r²SCAN+U predicts that tetragonal FeCrTeO6 (space group P4_2nm) has a mean atomic volume of 10.6 Å³ per atom.